[G0W0+BSE] tetragonal NaAlGeO4 (space group I-4): binding energy of the lowest direct exciton = 1.297 eV, energy of the lowest bright exciton = 6.565 eV, refractive index at 589 nm with excitons = 1.581
[LAK] trigonal GaAlNP (space group P3m1), under 1.5 GPa: volume = 15.7 Å³ per atom